1. a-Ga2O3, Ga atom (neighbours O at 1.87, 1.87, 1.89 and 1.92 Å; nearest metal Ga at 2.90 Å; 3.04 Å from the defect) at an O vacancy holding one H (charge 0; as H on metal; the missing O was bonded to 3 Ga; nearest metals Ga at 1.9 Å, Ga at 2.0 Å, Ga at 3.0 Å, Ga at 3.0 Å and Ga at 3.0 Å): HSE06 on r2SCAN geometries (remark: a learned potential made the glass; this form is never the stable one in HSE06) l = 0 component of the spin population in the atom's PAW augmentation sphere 0.002 electrons, α minus β p-electron population in the atom's PAW sphere 0.000 electrons, atomic d spin population ρd within the PAW radius 0.001 electrons
2. low-density amorphous InGaZnO4 (5.24 g/cm³), H atom (neighbours Ga at 1.60 Å (which has 3 O), Zn at 1.93 Å (3 O); nearest O at 2.69 and 2.72 Å) at an O vacancy holding two H (charge +1; as two H on metals; the missing O was bonded to 2 Ga and 2 Zn; nearest metals Ga at 1.8 Å, Zn at 2.1 Å, Ga at 2.7 Å, Zn at 3.0 Å and Zn at 3.6 Å): LAK on r2SCAN geometries (remark: a learned potential made the glass; the structure isn't a minimum in HSE06; this form is never the stable one in HSE06) l = 0 component of the spin population in the atom's PAW augmentation sphere 0.002 electrons
3. amorphous In-Zn oxide (In:Zn = 1:2), O atom (neighbours Zn at 1.93 Å (which has 3 O), Zn at 2.02 Å (4 O), In at 2.17 Å (6 O), In at 2.31 Å (6 O); 2.81 Å from the defect) at an O vacancy (charge +1; the missing O was bonded to 4 Zn; nearest metals Zn at 1.9 Å, Zn at 1.9 Å, Zn at 2.0 Å, Zn at 2.4 Å and Zn at 3.4 Å): HSE06 on r2SCAN geometries (remark: a learned potential made the glass; it may ionize in a larger cell; this form is never the stable one in HSE06) l = 0 component of the spin population in the atom's PAW augmentation sphere 0.005 electrons, α minus β p-electron population in the atom's PAW sphere 0.034 electrons
4. a-In–Ga–Zn–O with cation ratio In:Ga:Zn = 4:2:3, In atom (neighbours O at 2.08, 2.15, 2.16, 2.22 and 2.25 Å; nearest metal In at 3.00 Å; 2.14 Å from the defect) at an O vacancy (charge +1; the missing O was bonded to 3 In; nearest metals In at 2.1 Å, In at 2.1 Å, In at 2.5 Å, Zn at 2.9 Å and In at 3.3 Å): HSE06 on r2SCAN geometries (remark: a learned potential made the glass; it may ionize in a larger cell; this form is never the stable one in HSE06) l = 0 component of the spin population in the atom's PAW augmentation sphere 0.039 electrons, α minus β p-electron population in the atom's PAW sphere 0.032 electrons, atomic d spin population ρd within the PAW radius 0.010 electrons